According to SevenNet-l3i5 (machine-learned potential), the β-tin(001) surface (I4_1/amd, #141) (6.5 Å slab) has a specific surface energy of 0.2 J/m². Experiment gives Sn (I41/amd) a mean surface energy of 0.68 J/m² (polycrystal). According to DFT (r2SCAN), the (100) surface of PdNiGe2 (Pmn21) (7.0 Å film) has a specific surface energy of 1.4 J/m².